1. Zr6Pt7Al16 (space group Fm-3m), (110) surface, ending in Zr2Pt3Al8 over 2 Al: r2SCAN meta-GGA workfunction 4.35 eV
2. Y8CoIn3 (space group P63mc), (0001) surface, ending in 3 Y over 3 In and, on the other side, ending in 3 Y over Y: r2SCAN meta-GGA average surface formation energy 1.20 J/m2, mean tensile surface stress τ (in-plane average) 1.3 N/m